Simulation summary

| Formula | Space group | System | Theory | Remark | Total energy with respect to the R-3 configuration with 40% unlike-atom pairs [meV/atom] |
|---|---|---|---|---|---|
| rhombohedral CaIn$_{2}$GeO$_{6}$ | R-3, #148 | R-3-ordered, unlike-pair fraction 20% | HSE06 | doubtful: it includes the strain energy of another functional's geometry | 6.146 |